compound, symmetry, method, result
zincblende AlP, -, DFT-LDA, polycrystalline shear modulus in the Voigt-Reuss-Hill approximation 49.36 GPa; E_Hill 124.9 GPa; elastic constant C11 133.3 GPa; elastic constant C12 66.37 GPa; elastic constant C44 64.02 GPa
ordered GaP₀.₅Sb₀.₅, "P4̄m2, no. 115", MACE-MPA-0 (machine-learned potential), polycrystalline shear modulus in the Voigt-Reuss-Hill approximation 32.19 GPa; E_Hill 81.98 GPa; elastic constant C11 103.5 GPa; elastic constant C12 27.24 GPa; elastic constant C13 48.16 GPa; elastic constant C33 89.24 GPa